Simulation summary

[HSE] vacancy-compensated Sc-doped Pca2₁ Hf0.25Zr0.75O2, Sc on 6.25% of cation sites and vacancies on 1.56% of O sites, cell and ions relaxed to zero stress, single Zr23Hf7Sc2O63 SQS cell, single-domain state, 1 along the long axis, 3 along P measured from the fluorite phase (remark: not checked against measurements): elastic stiffness constant C44 = 85 GPa, elastic stiffness constant C55 = 77 GPa, elastic stiffness constant C66 = 114 GPa
[transition-state theory on optB88-vdW//r²SCAN+rVV10] bare (110) face of tungsten, tetrakis(dimethylamido)hafnium adsorbed on a full inhibitor layer of trimethoxy(phenyl)silane (bound by SiPh(OMe)3 → SiC9H13O3* + ½ H2; 1.3 per nm²), less one molecule per cell,, slab cell with a surface area of 1.48 nm² (remark: not checked against measurements; with estimated vibrations): Arrhenius activation energy E_a,des for desorption of the intact molecule, T = 250 °C = 2.57 eV, log10 of the molecular desorption rate constant in s⁻¹ at 150 °C = -7.0, log10 of the molecular desorption rate constant in s⁻¹ at 250 °C = -1.1, log10 of the molecular desorption rate constant in s⁻¹ at 350 °C = 2.9
[HSE06 + Boltzmann transport with a constant relaxation time] calcium gold silicide CaAu2Si2 (space group I4/mmm), r2SCAN-relaxed structure (remark: the same calculation in r2SCAN missed its lab check on Hall coefficients for a constant mean free path): ordinary low-field Hall coefficient R_H for B ∥ a at 295 K (negative for electrons) = -0.338 ×10⁻¹⁰ m³/C, ordinary weak-field Hall coefficient at 295 K with the field along the c axis (negative for electron-like carriers) = -0.226 ×10⁻¹⁰ m³/C, orientationally averaged weak-field ordinary Hall coefficient at 295 K = -0.301 ×10⁻¹⁰ m³/C
[a collision-limit estimate on ωB97M-V//PBE0-D3(BJ)] the gas-phase reaction SnMe3(OSiH3) → SnMe2(OSiH3) + Me (remark: not checked against measurements): upper-limit estimate of log10(k_∞ / s⁻¹) at T = 200 °C = -14.1, upper-limit estimate of log10(k_∞ / s⁻¹) at T = 300 °C = -8.5, upper-limit estimate of log10(k_∞ / s⁻¹) at T = 400 °C = -4.5